Q: What does DD-RSH-CAM give for Cs4OBrI (No. 107)?
A: The theoretical energy gap is 3.82 eV.

Task: estimate the PET-OMAD-S (machine-learned potential) result for SnCdPAs (No. 160).
Answer: ΔHf -0.06 eV per atom

Q: What does GGA-PBEsol give for CuBOSe (Cc) (at 6 GPa)?
A: The theoretical smallest direct gap is 1.367 eV.

Task: estimate the r²SCAN result for PbLi2GeS3Se (No. 8) (ε_biax = +2% in the (010) plane, all other strains zero) (remark: without LO-TO splitting).
Answer: maximum zone-center phonon frequency (no LO-TO splitting) 382 cm⁻¹

Task: estimate the r²SCAN result for the Sr-Ru-Ga compound SrRu3Ga2 (No. 191).
Answer: magnetization M 0.49 Bohr magnetons per atom

Task: estimate the v2-sregTM result for the sodium potassium silver oxide NaK2AgO2 (No. 139).
Answer: theoretical smallest direct gap 1.307 eV

Task: estimate the r²SCAN+rVV10 result for niobium-germanium (Nb3Ge) (No. 221).
Answer: DOS within ~0.2 eV of EF 1.024 states/eV per atom and ⟨vF⟩ 3.467 10⁵ m/s

Q: What does HSE give for CoNi2IrAl4 (Pmmm)?
A: The lowest q = 0 optical phonon frequency ν_opt (minus sign if imaginary) is 130.5 cm⁻¹.

Task: estimate the LDA result for MgLi2GeTe4 (No. 82).
Answer: incompressibility 29 GPa

Q: What does r²SCAN give for Nb3CN2 (No. 8)?
A: The ΔHf is -1.00 eV per atom.

Task: estimate the LDA result for the ruthenium carbide Ru2C (No. 58) (same cell size and shape as Co2C).
Answer: theoretical energy gap 0.00 eV

Task: estimate the r²SCAN result for the cadmium mercury zinc sulfide Cd3Hg2Zn3S8 (No. 156) (P = 1.5 GPa).
Answer: lowest q = 0 optical phonon frequency ν_opt (minus sign if imaginary) 15.05 cm⁻¹

Q: What does vdW-DF-C09 give for LiNaK2SSe (No. 25) (-0.5% equibiaxial strain in (100))?
A: The E(ε) − E(0) is 0.222 meV/atom and the mean biaxial stress (tension positive) is -0.287 GPa.

Q: What does GGA-PBEsol give for the lanthanum iridium boride LaIr2B2 (No. 70)?
A: The average volume per atom is 15.0 Å^3/atom.

Task: estimate the r²SCAN+D3(BJ)-ATM result for the zinc zirconium titanium nitride Zn3Zr2TiN6 (No. 157).
Answer: average volume per atom 11.7 Å^3/atom

Q: What does GGA-PBEsol give for In2Ga2PAs3 (R3m) (+2% biaxial strain in the (10-10) plane)?
A: The E(ε) − E(0) is 7.296 meV/atom and the mean biaxial stress (tension positive) is 2.335 GPa.